Calculated properties

* Ac2Pd2Hg (Pmmn): r²SCAN+rVV10 D_calc 10.72 g/cm³, signed distance to the hull of all other phases (positive above) 39 meV atom⁻¹, atomization energy per atom 4.23 eV per atom, density of states at the Fermi level 0.67 per eV per atom
* Hg2SiO4 (Fddd): r2SCAN D_calc 8.20 g/cm³, signed distance to the hull of all other phases (positive above) 15 meV atom⁻¹, atomization energy per atom 3.93 eV per atom
* ordered In0.25Ga0.5Al0.25As (Pmn2_1): r²SCAN+rVV10 D_calc 5.06 g/cm³, signed distance to the hull of all other phases (positive above) 18 meV atom⁻¹, atomization energy per atom 3.53 eV per atom
* Mg2MnNi2 (I4/mmm): PBEsol D_calc 5.08 g/cm³, density of states at the Fermi level 0.57 per eV per atom
* Pt5SiSb2 (I4/mcm): r2SCAN D_calc 13.87 g/cm³, signed distance to the hull of all other phases (positive above) 308 meV atom⁻¹, atomization energy per atom 4.99 eV per atom, density of states at the Fermi level 0.32 per eV per atom
* CaBi2S4 (C2/m): r²SCAN+rVV10 D_calc 5.03 g/cm³, signed distance to the hull of all other phases (positive above) 24 meV atom⁻¹, atomization energy per atom 3.79 eV per atom
* Cs6LaSc(AsO4)4 (Pm): r2SCAN D_calc 4.95 g/cm³, signed distance to the hull of all other phases (positive above) 14 meV atom⁻¹, atomization energy per atom 4.63 eV per atom
* Ti2Nb2CuZn (P4mm): r2SCAN D_calc 7.15 g/cm³, atomization energy per atom 4.68 eV per atom, density of states at the Fermi level 0.852 per eV per atom
* ScNi3Ru3P4 (Pm): r2SCAN D_calc 7.67 g/cm³, signed distance to the hull of all other phases (positive above) 8 meV atom⁻¹, atomization energy per atom 5.37 eV per atom, density of states at the Fermi level 0.44 per eV per atom
* Ba2NbO4 (I4/mmm): r²SCAN+rVV10 D_calc 6.43 g/cm³, signed distance to the hull of all other phases (positive above) 3 meV atom⁻¹, atomization energy per atom 6.32 eV per atom, density of states at the Fermi level 0.29 per eV per atom
* TbNi4Zn (F-43m): r2SCAN D_calc 9.52 g/cm³, signed distance to the hull of all other phases (positive above) 15 meV atom⁻¹, density of states at the Fermi level 0.51 per eV per atom
* Zn4SiTe6 (C222): r²SCAN+rVV10 D_calc 5.48 g/cm³, signed distance to the hull of all other phases (positive above) 15 meV atom⁻¹, atomization energy per atom 2.81 eV per atom